Simulation summary

- RhLiRbF6 (P312), (11-20) surface, film thickness 7.9 Å: SevenNet-0+D3(BJ) (machine-learned potential) surface energy 0.71 J/m2
- ordered Ga0.6Al0.4P0.2As0.8 (Cm), (010) surface, film thickness 4.0 Å: DFT-PBEsol surface energy 0.64 J/m2
- ZrHf3N3 (R3m), (11-20) surface, film thickness 4.8 Å: SevenNet-0 (machine-learned potential) surface energy 1.80 J/m2
- Al5CuNi3Ir (P4mm), (110) surface, film thickness 4.1 Å: DFT-PBEsol surface energy 1.81 J/m2